Computed values

We ran PBEsol on HSE06 geometries on a N–F defect pair (N$_{O}$–F$_{O}$) in HfO$_{2}$ (hafnia) (space group #29) (charge -1, spin 1/2, on the O site with 3 Hf at a mean 2.10 Å and the O site with 4 Hf at a mean 2.18 Å, about C1 symmetry, nucleus: Hf with 7 O at 2.04 to 2.24 Å, 3.37 Å from the atom with the most spin) (remark: this charge is never the stable one; the electron may be partly the host's own) and found that its Voronoi atomic spin population ρ is 0.026 electrons. We ran HSE06 on P on C's site next to vanadium (V, which isn't a vacancy) on Si's site in 4H-SiC (space group P63mc) (4H polytype, charge 0, spin 1, on the quasi-cubic site of C and the quasi-cubic site of Si, about C3v symmetry, nucleus: Si with 4 C at 1.84 to 1.90 Å, 3.17 Å from the atom with the most spin, mean of 6 alike) and found that its Voronoi atomic spin population ρ is 0.005 electrons, its s contribution to the site's PAW-sphere spin magnetisation is 0.001 electrons and its p-projected spin magnetization within the atom's PAW sphere is 0.002 electrons. We ran HSE06 on La on Zr's site next to La on Zr's site in HfZrO4 (space group Pc) (polar orthorhombic phase, Hf and Zr in alternate (001) planes, charge -1, spin 1/2, about C1 symmetry, nucleus: Hf with 7 O at 2.00 to 2.36 Å, 2.08 Å from the atom with the most spin) (remark: this charge is never the stable one) and found that its Voronoi atomic spin population ρ is -0.011 electrons, its s contribution to the site's PAW-sphere spin magnetisation is -0.001 electrons, its p-projected spin magnetization within the atom's PAW sphere is -0.001 electrons and its d-orbital spin population in the atom's PAW sphere is -0.011 electrons. When a Cr–Zn defect pair (Cr$_{i}$–Zn$_{Si}$) in diamond cubic silicon (charge -1, spin 5/2, about C3v symmetry, nucleus: Si with 4 Si at 2.32 to 2.41 Å and 1 Cr at 2.51 Å, 2.51 Å from the atom with the most spin, mean of 3 alike) is calculated with r²SCAN on HSE06 geometries, the Voronoi atomic spin population ρ is 0.105 electrons.